Calculated properties

clean Cu(111), ordered monolayer of the thiol C6H6S (R-SH → RS* + ½ H2, R = phenyl), grafting density 4.55 molecules/nm², 2 per simulation cell
functional: rev-vdW-DF2
remark: this kind of calculation missed its lab check; without the metal adatoms that real thiolates bind
monolayer thickness (top atom of the uncoated surface to top atom of the molecules, excluding H): 5.7 angstrom